Simulation summary

anosovite-type tantalum(V) nitride, (0 0 1) surface plane, d_slab = 10.2 Å; PET-OMat-S (machine-learned potential); surface energy per unit area 1.62 J m-2
B11 TiAg (P4/nmm), (100) surface, 7.2 Å film; PET-OMat-S (machine-learned potential); surface energy per unit area 1.52 J m-2
TaGe2 (P6222), (0001) surface, 11.3 Å film; MACE-MPA-0 (machine-learned potential); surface energy per unit area 1.47 J m-2
osbornite (titanium mononitride), (0 0 1) surface plane, d_slab = 10.5 Å; AM05 (remark: doubtful: it includes the strain energy of another functional's geometry); surface energy per unit area 1.46 J m-2
monoclinic Ge1 N4 Si2 (P2_1/m), (0 1 0) surface plane, d_slab = 7.4 Å; SCAN (remark: doubtful: it includes the strain energy of another functional's geometry); surface energy per unit area 2.74 J m-2
orthorhombic ordered Mg0.5Zn0.5O (Cmmm), (1 0 0) surface plane, d_slab = 11.6 Å; DFT (r2SCAN); surface energy per unit area 3.19 J m-2
tetragonal As4 Se1 Ti4 Zn1 (I4/mmm), (0 0 1) surface plane, d_slab = 7.6 Å; SevenNet-l3i5 (machine-learned potential); surface energy per unit area 0.46 J m-2
NbZrN2 (P-6m2), (11-20) surface, 6.1 Å film; DFT (PBEsol); surface energy per unit area 2.65 J m-2
monoclinic molybdenum tetraphosphide (C2/c), (0 0 1) surface plane, d_slab = 11.0 Å; DFT (LDA) (remark: doubtful: it includes the strain energy of another functional's geometry); surface energy per unit area 1.31 J m-2
tetragonal Al1 As2 Ga2 N1 (I-4m2), (1 0 0) surface plane, d_slab = 5.7 Å; PET-OMat-S+D3(BJ) (machine-learned potential); surface energy per unit area 0.94 J m-2
orthorhombic Al1 As2 In2 Sb1 (Imm2), (1 0 0) surface plane, d_slab = 4.4 Å; PBE+D3 (remark: doubtful: it includes the strain energy of another functional's geometry); surface energy per unit area 0.53 J m-2
trigonal Cd2 Te3 Zn1 (P3m1), (11-20) surface plane, d_slab = 6.7 Å; PW91 (remark: doubtful: it includes the strain energy of another functional's geometry); surface energy per unit area 0.28 J m-2
In2PAs (P3m1), (11-20) surface, 6.3 Å film; PET-OMat-S (machine-learned potential); surface energy per unit area 0.47 J m-2
cubic gallium antimonide, (1 1 0) surface plane, d_slab = 4.3 Å; DFT (PBE) (remark: doubtful: it includes the strain energy of another functional's geometry); surface energy per unit area 0.38 J m-2
tetragonal ordered Sn0.5Si0.5O2 (P-42_1m), (1 0 0) surface plane, d_slab = 4.5 Å; DFT (PBEsol); surface energy per unit area 0.58 J m-2
zinc-blende aluminium phosphide (F-43m), (1 1 0) surface plane, d_slab = 9.7 Å; DFT (PBEsol) (remark: doubtful: it includes the strain energy of another functional's geometry); surface energy per unit area 0.99 J m-2
CoNiSi2 (Pmn21), (100) surface, 7.9 Å film; vdW-DF-C09 (remark: doubtful: it includes the strain energy of another functional's geometry); surface energy per unit area 2.59 J m-2
rhombohedral ordered Ga0.8Al0.2P (R3m), (11-20) surface plane, d_slab = 7.7 Å; DFT (PBEsol); surface energy per unit area 0.90 J m-2
half-Heusler ScNiSb, (1 1 0) surface plane, d_slab = 8.5 Å; SevenNet-0+D3(BJ) (machine-learned potential); surface energy per unit area 1.55 J m-2
orthorhombic Ga2 Nb1 Sb2 Sc1 (Amm2), (0 1 0) surface plane, d_slab = 7.9 Å; MACE-MPA-0 (machine-learned potential); surface energy per unit area 0.89 J m-2
fluorite-type barium fluoride, (1 1 1) surface plane, d_slab = 10.8 Å; DFT (PBE); surface energy per unit area 0.28 J m-2; vs expt.: surface energy 0.28 J/m² (single crystal, (111) face, low temperature, cleavage)
alpha-magnesium hydride, (0 0 1) surface plane, d_slab = 13.5 Å; PET-OMat-S (machine-learned potential); surface energy per unit area 0.69 J m-2
LiBeIrCu (F-43m), (110) surface, 9.8 Å film; DFT (r2SCAN) (remark: doubtful: it includes the strain energy of another functional's geometry); surface energy per unit area 1.50 J m-2
NiAs-type chromium monotelluride, (10-10) surface plane, d_slab = 10.7 Å; MACE-MPA-0 (machine-learned potential); surface energy per unit area 0.47 J m-2
monoclinic silver(I) carbonate, (0 0 1) surface plane, d_slab = 9.8 Å; DFT (LDA) (remark: doubtful: it includes the strain energy of another functional's geometry); surface energy per unit area 0.66 J m-2
C40 chromium disilicide, (0001) surface plane, d_slab = 8.4 Å; PET-OMAD-S+D3(BJ) (machine-learned potential); surface energy per unit area 2.80 J m-2
orthorhombic Ag1 Au2 Sn1 (Cmcm), (0 1 0) surface plane, d_slab = 10.2 Å; DFT (PBEsol); surface energy per unit area 0.57 J m-2
Au (Fm-3m), (001) surface, 8.3 Å film; DFT (PBEsol); surface energy per unit area 1.19 J m-2; vs expt.: Au (fcc, Fm-3m): mean surface energy 1.4 J/m²
orthorhombic distrontium germanide (Pnma), (1 1 0) surface plane, d_slab = 8.8 Å; PBE+D3(BJ) (remark: doubtful: it includes the strain energy of another functional's geometry); surface energy per unit area 0.87 J m-2
trigonal Hg1 Mg1 Te3 Zn1 (P3m1), (11-20) surface plane, d_slab = 6.7 Å; DFT (r2SCAN); surface energy per unit area 0.28 J m-2
tetragonal O6 Sr2 Ti1 Zr1 (I4/m), (1 0 0) surface plane, d_slab = 8.3 Å; LDA+U (remark: doubtful: it includes the strain energy of another functional's geometry); surface energy per unit area 1.54 J m-2
tetragonal Ni1 Ru1 Si2 (P4/mmm), (1 1 0) surface plane, d_slab = 6.2 Å; DFT (PBEsol); surface energy per unit area 1.31 J m-2